Simulation summary

## the gas-phase dissociative electron attachment e⁻ + Ru(allyl)Br(CO)2 → RuBr(CO)2 + allyl⁻
ωB97M-V//ωB97X-D3(BJ) results
remark: not checked against measurements
thermochemical threshold Eth(0 K): 1.84 eV

## electron-impact ion-pair formation from gas-phase SnH₃(OH) giving SnH₂(OH)⁺ and H⁻
r2SCAN-D4//ωB97X-D3(BJ) results
remark: not checked against measurements
thermochemical threshold Eth(0 K): 9.90 eV

## electron-impact cracking of ZnCl(NC₄H₈) gas to ZnCl⁺ + NC₄H₈ + 2e⁻, ligand: pyrrolidino
r2SCAN-D4//ωB97X-D3(BJ) results
remark: not checked against measurements
thermochemical threshold Eth(0 K): 11.70 eV

## dissociative electron ionisation of an isolated SiHClBrI molecule giving neutral SiClBrI, H⁺ and 2 outgoing electrons
CCSD(T)//ωB97X-D3(BJ) results
remark: not checked against measurements
thermochemical threshold Eth(0 K): 17.34 eV

## gas-phase dissociative electron attachment e⁻ + PtMe(cod) → Pt(cod)⁻ + CH3, cod: 1,5-cyclooctadiene
r2SCAN-D4//ωB97X-D3(BJ) results
remark: not checked against measurements
thermochemical threshold Eth(0 K): 1.95 eV

## gas-phase ion-pair formation e⁻ + Ga(EtCp)Me → GaMe⁺ + EtCp⁻ + e⁻
ωB97M-V//ωB97X-D3(BJ) results
remark: not checked against measurements
thermochemical threshold Eth(0 K): 7.28 eV

## gas-phase dissociative electron attachment e⁻ + GeCl2(NEt2) → GeCl2⁻ + NEt2
B2GP-PLYP-D3(BJ)//ωB97X-D3(BJ) results
remark: not checked against measurements
thermochemical threshold Eth(0 K): -0.11 eV

## dissociative electron ionisation of an isolated NiO₂ molecule giving neutral NiO, O⁺ and 2 outgoing electrons
ωB97M-V//ωB97X-D3(BJ) results
remark: not checked against measurements; unsure, as CCSD(T) disagrees; a ground state's spin is unsure
thermochemical threshold Eth(0 K): 16.79 eV

## gas-phase dissociative ionization e⁻ + PH2(SMe) → PH2 + SMe⁺ + 2 e⁻
PBE0-D3(BJ)//ωB97X-D3(BJ) results
remark: not checked against measurements
thermochemical threshold Eth(0 K): 11.80 eV

## gas-phase electron-impact dissociative ionization HfH + e⁻ → Hf⁺ + H + 2e⁻
CCSD(T)//ωB97X-D3(BJ) results
remark: not checked against measurements; includes a large, rough spin-orbit shift; an atom's spin-orbit lowering may be too small
thermochemical threshold Eth(0 K): 9.23 eV

## the gas-phase dissociative ionization e⁻ + In(NCO)2 → In(NCO) + NCO⁺ + 2 e⁻
r2SCAN-D4//ωB97X-D3(BJ) results
remark: not checked against measurements
thermochemical threshold Eth(0 K): 13.55 eV

## H-atom loss on electron ionization of gaseous SiHCl₂Br (products: SiCl₂Br⁺ + H + 2 e⁻)
ωB97M-V//ωB97X-D3(BJ) results
remark: not checked against measurements
thermochemical threshold Eth(0 K): 11.54 eV

## gas-phase dissociative electron attachment e⁻ + InH2(OEt) → InH2 + OEt⁻
ωB97M-V//ωB97X-D3(BJ) results
remark: not checked against measurements
thermochemical threshold Eth(0 K): 1.74 eV

## gas-phase dissociative electron attachment e⁻ + nPrSH → CH3CH2CHSH⁻ + H, parent molecule: 1-propanethiol
B2GP-PLYP-D3(BJ)//ωB97X-D3(BJ) results
remark: not checked against measurements
thermochemical threshold Eth(0 K): 3.35 eV

## the gas-phase dissociative electron attachment e⁻ + Nb(NH2)2 → Nb(NH2) + NH2⁻
B2GP-PLYP-D3(BJ)//ωB97X-D3(BJ) results
remark: not checked against measurements
thermochemical threshold Eth(0 K): 3.43 eV

## dissociative electron capture by gaseous B(SiCl₃)Cl₂ to give B(SiCl₃)Cl + Cl⁻
B2GP-PLYP-D3(BJ)//ωB97X-D3(BJ) results
remark: not checked against measurements
thermochemical threshold Eth(0 K): 1.51 eV

## gas-phase dissociative attachment (e + GaCl₂(OSiH₃) → SiH₃O + GaCl₂⁻)
B2GP-PLYP-D3(BJ)//ωB97X-D3(BJ) results
remark: not checked against measurements
thermochemical threshold Eth(0 K): 1.48 eV

## dissociative electron ionisation of an isolated HfOF molecule giving neutral HfO, F⁺ and 2 outgoing electrons
CCSD(T)//ωB97X-D3(BJ) results
remark: not checked against measurements
thermochemical threshold Eth(0 K): 23.03 eV

## the gas-phase dissociative electron attachment e⁻ + Si(vinyl)F3 → Si(vinyl)F2 + F⁻
CCSD(T)//ωB97X-D3(BJ) results
remark: not checked against measurements
thermochemical threshold Eth(0 K): 3.74 eV

## dissociative electron capture by gaseous TiClBr₂ to give TiClBr + Br⁻
ωB97M-V//ωB97X-D3(BJ) results
remark: not checked against measurements
thermochemical threshold Eth(0 K): 0.36 eV

## the gas-phase ion-pair formation e⁻ + InCl2(AsH3) → InCl(AsH3)⁺ + Cl⁻ + e⁻
B2GP-PLYP-D3(BJ)//ωB97X-D3(BJ) results
remark: not checked against measurements
thermochemical threshold Eth(0 K): 6.82 eV

## electron-induced gas-phase heterolytic cleavage of GeCl₃(NiPr₂) to GeCl₃⁻ and NiPr₂⁺ with rearrangement of the cation
ωB97M-V//ωB97X-D3(BJ) results
remark: not checked against measurements
thermochemical threshold Eth(0 K): 4.25 eV

## electron-induced dipolar dissociation of gaseous SnOBr₂ into Br⁻ and rearranged SnOBr⁺
ωB97M-V//ωB97X-D3(BJ) results
remark: not checked against measurements
thermochemical threshold Eth(0 K): 7.21 eV

## O-atom loss on electron ionization of gaseous TeOBr₂ (products: TeBr₂⁺ + O + 2 e⁻)
ωB97M-V//ωB97X-D3(BJ) results
remark: not checked against measurements
thermochemical threshold Eth(0 K): 11.97 eV